Task: estimate the revTPSS result for CaSnPbCl6 [P312] (+2.4% biaxial strain in the (0001) plane).
Answer: hole effective mass m_h* harmonically averaged over directions 0.837 m_0

Q: What does r2SCAN meta-GGA give for monoclinic GeN₂OTi [Cm, monoclinic]?
A: The hole effective mass m_h* harmonically averaged over directions is 1.377 m_0.

Task: estimate the DFT (PBEsol) result for tetragonal ordered Hf₀.₅Ti₀.₅O₂ [I4₁md, tetragonal] (+1.5% biaxial strain in the (001) plane).
Answer: hole effective mass m_h* harmonically averaged over directions 2.829 m_0, ΔE vs. the undeformed cell 5.491 meV atom⁻¹ and ⟨σ_∥⟩ (tension positive) 5.308 GPa

Q: What does DFT (PBE) give for tetragonal O₇Sr₃Zr₂ [I4/mmm, tetragonal] (on the lattice of Sr3Ti2O7)?
A: The hole effective mass m_h* harmonically averaged over directions is 1.328 m_0.

Q: What does DFT (PBEsol) give for rhombohedral ordered ZnSe₀.₂Te₀.₈ [R3m, rhombohedral]?
A: The hole effective mass m_h* harmonically averaged over directions is 0.187 m_0.

Task: estimate the DFT (PBEsol) result for CsKHCl [P4mm] (-1.2% uniaxial strain along [001]).
Answer: hole effective mass m_h* harmonically averaged over directions 1.044 m_0, ΔE vs. the undeformed cell 0.337 meV atom⁻¹ and stress along the uniaxial loading direction (positive for tension) -0.231 GPa

Task: estimate the DFT (PBEsol) result for orthorhombic HfO₁₂Pb₄Sn₂Zr [Amm2, orthorhombic] (+0.5% biaxial strain in the (100) plane).
Answer: hole effective mass m_h* harmonically averaged over directions 0.633 m_0, ΔE vs. the undeformed cell 0.559 meV atom⁻¹ and ⟨σ_∥⟩ (tension positive) 1.335 GPa

Q: What does r2SCAN meta-GGA give for Sc2GaAlO6 [P-6m2] (-3% biaxial strain in the (0001) plane, other dimensions held)?
A: The hole effective mass m_h* harmonically averaged over directions is 1.172 m_0.

Task: estimate the AM05 result for Tl2CO3 [C2/m] (remark: doubtful).
Answer: hole effective mass m_h* harmonically averaged over directions 2.447 m_0

Task: estimate the DFT (PBEsol) result for trigonal C₂Na₂Pd [P-3m1, trigonal] (+2% biaxial strain in the (0001) plane, other dimensions held) (remark: doubtful).
Answer: hole effective mass m_h* harmonically averaged over directions 0.735 m_0

Task: estimate the MS2 result for rhombohedral AlBiO₆Sc₂ [R3, rhombohedral].
Answer: hole effective mass m_h* harmonically averaged over directions 4.917 m_0

Task: estimate the r2SCAN meta-GGA result for monoclinic Al₂N₄ZnZr [Pm, monoclinic] (remark: doubtful).
Answer: hole effective mass m_h* harmonically averaged over directions 2.268 m_0

Q: What does GFN1-xTB (tight binding) give for monoclinic GeN₄Si₂ [P2₁/m, monoclinic] (+2.4% uniaxial strain along [001], other dimensions held)?
A: The hole effective mass m_h* harmonically averaged over directions is 2.215 m_0, the ΔE vs. the undeformed cell is 5.877 meV atom⁻¹ and the stress along the uniaxial loading direction (positive for tension) is 6.539 GPa.

Q: What does vdW-DF2 give for W4S7Te [Cm] (+1.6% uniaxial strain along [100], other dimensions held)?
A: The hole effective mass m_h* harmonically averaged over directions is 0.726 m_0.

Q: What does DFT (PBEsol) give for MgSiAs2 [Pna21]?
A: The hole effective mass m_h* harmonically averaged over directions is 0.279 m_0.

Q: What does mBJ give for Be2LuN2Cl [P-6m2] (remark: doubtful)?
A: The hole effective mass m_h* harmonically averaged over directions is 1.169 m_0.

Q: What does DFT-LDA give for orthorhombic Ba₃O₉Ti₂Zr [Amm2, orthorhombic] (remark: doubtful)?
A: The hole effective mass m_h* harmonically averaged over directions is 1.388 m_0.

Q: What does DFT-LDA give for rhombohedral lithium orthotellurate [R-3, rhombohedral] (+3.6% biaxial strain in the (0001) plane) (remark: doubtful)?
A: The hole effective mass m_h* harmonically averaged over directions is 6.212 m_0.

Q: What does WC give for orthorhombic magnesium silicon nitride [Pna2₁, orthorhombic] (+3.6% shear strain between [001] and [010])?
A: The hole effective mass m_h* harmonically averaged over directions is 1.367 m_0.

Q: What does DFT (PBEsol) give for cubic barium titanate [Pm-3m, cubic] (+4.5% uniaxial strain along [001]) (remark: doubtful)?
A: The hole effective mass m_h* harmonically averaged over directions is 1.162 m_0.

Task: estimate the rev-vdW-DF2 result for trigonal PtS₄Sn [P-3m1, trigonal].
Answer: hole effective mass m_h* harmonically averaged over directions 1.530 m_0, G_Hill 27.38 GPa, Young's modulus E in the Hill approximation 67.89 GPa, C11 158.5 GPa and C12 45.19 GPa

Q: What does PBE+D3 give for monoclinic GeO₆Si₂ [C2, monoclinic] (-3% biaxial strain in the (001) plane) (remark: doubtful)?
A: The hole effective mass m_h* harmonically averaged over directions is 2.529 m_0.

Task: estimate the DFT (PBEsol) result for GeSnO4 [P63].
Answer: hole effective mass m_h* harmonically averaged over directions 3.276 m_0

Task: estimate the GLLB-SC result for Mg3F2Br4 [I4/mmm] (+2.4% biaxial strain in the (001) plane).
Answer: hole effective mass m_h* harmonically averaged over directions 1.497 m_0

Task: estimate the PBE+D3(BJ) result for monoclinic ordered Ge₀.₇₅Si₀.₂₅O₂ [P2/m, monoclinic] (+1.6% biaxial strain in the (010) plane).
Answer: hole effective mass m_h* harmonically averaged over directions 1.343 m_0

Task: estimate the DFT-LDA result for ScAlN2 [C2/m] (+4.5% shear strain between [010] and [100]).
Answer: hole effective mass m_h* harmonically averaged over directions 0.415 m_0, ΔE vs. the undeformed cell 9.304 meV atom⁻¹ and shear stress τ 6.896 GPa

Task: estimate the BLYP result for monoclinic ordered Sn₁.₅Ge₁.₅N₄ [Pm, monoclinic] (remark: doubtful).
Answer: hole effective mass m_h* harmonically averaged over directions 2.408 m_0

Q: What does DFT (PBEsol) give for hexagonal ordered Hg₀.₅Zn₀.₅S [P6₃mc, hexagonal] (+2.25% shear strain between [1-100] and [0001])?
A: The hole effective mass m_h* harmonically averaged over directions is 0.165 m_0, the ΔE vs. the undeformed cell is 0.729 meV atom⁻¹ and the shear stress τ is 0.468 GPa.

Q: What does r2SCAN meta-GGA give for orthorhombic In₂O₈PV [Amm2, orthorhombic] (+3.6% biaxial strain in the (001) plane)?
A: The hole effective mass m_h* harmonically averaged over directions is 1.647 m_0, the ΔE vs. the undeformed cell is 19.85 meV atom⁻¹ and the ⟨σ_∥⟩ (tension positive) is 6.830 GPa.

Task: estimate the DFT-LDA result for rhombohedral B₂Ga₃P₅ [R3m, rhombohedral].
Answer: hole effective mass m_h* harmonically averaged over directions 0.244 m_0

Q: What does GLLB-SC give for WMoS4 [P-3m1]?
A: The hole effective mass m_h* harmonically averaged over directions is 0.836 m_0.

Task: estimate the revPBE result for rorisite (CaClF) [P4/nmm, tetragonal] (+1.2% biaxial strain in the (100) plane) (remark: doubtful).
Answer: hole effective mass m_h* harmonically averaged over directions 6.170 m_0